Computed values

When a surface O atom (bonded to 2 Hf, and to Hf of the adsorbate; level with the adsorbate-free surface's top heavy atom; one of 2 alike) beside intact adsorbed Hf(NMe2)4 on bare monoclinic HfO2(001) (coverage 0.95 per nm²) is calculated with r²SCAN+rVV10 (remark: the surface is metastable, as it has a lower form; partly dissociated, with a bond stretched by over 18%; includes a rearrangement of the slab), the distance from O to its nearest bonded Hf neighbour is 1.99 angstrom, the longest O–Hf bond length is 2.19 angstrom and the O(surface)-Hf(adsorbate) bond distance is 2.17 angstrom.